{"compound": "tetragonal HfCuIr2Co2Al2", "space_group": "P-4m2, no. 115", "system": "+3% biaxial (001) strain at constant perpendicular cell length", "method": "r2SCAN", "calculated band gap [eV]": 0.00}
{"compound": "rhombohedral ZnGeSe3", "space_group": "R-3, no. 148", "method": "revTPSS", "remark": "doubtful: the gap is so narrow that the bands may be crossed or inverted", "calculated band gap [eV]": 0.14}
{"compound": "Mg2SnTe4", "space_group": "I-42m", "method": "HSE06", "calculated band gap [eV]": 1.81}
{"compound": "rhombohedral ordered Hg0.4Zn0.6S0.2Te0.8", "space_group": "R3m, no. 160", "method": "HSE06", "calculated band gap [eV]": 0.46}
{"compound": "hexagonal rubidium telluride RbTe", "space_group": "P-62m, no. 189", "system": "under 0.5 GPa", "method": "WC", "calculated band gap [eV]": 0.36}
{"compound": "orthorhombic ordered Ga0.5Al0.5P0.5As0.5", "space_group": "Pmm2, no. 25", "system": "under 1.5 GPa", "method": "HSE06", "calculated band gap [eV]": 1.86}
{"compound": "monoclinic ZrTi6C2N5", "space_group": "Cm, no. 8", "system": "-3% [010] uniaxial strain, lateral dimensions fixed", "method": "SOGGA", "calculated band gap [eV]": 0.00}
{"compound": "tetragonal Ag-Cu-Al compound Ag2CuAl3", "space_group": "P4/mmm, no. 123", "system": "at the lattice parameters of Rh2CuAl3", "method": "optB88-vdW", "calculated band gap [eV]": 0.00}